First-principles data

## Ag4WO4 in I4/mmm
LDA results
softest optical mode frequency at q = 0 (negative if unstable): -152.6 cm-1

## tetragonal InPt$_{5}$Si in P4/mmm, Sb at the Si position (Sb$_{Si}$), 1 in 4
GGA-PBEsol results
remark: doubtful: it includes the strain energy of another functional's geometry
substitutional energy: 2.33 eV

## orthorhombic Mn$_{2}$Mg$_{2}$N in Cmmm, Cu at the Mn position (Cu$_{Mn}$) (12-fold site), 1 in 12
GGA-PBEsol results
remark: doubtful: it includes the strain energy of another functional's geometry
substitutional energy: -1.34 eV

## lautite (CuAsS) in Pnma, (100) surface, 5.6 Å film
r²SCAN results
E$_{vac}$ − E$_{VBM}$: 4.63 eV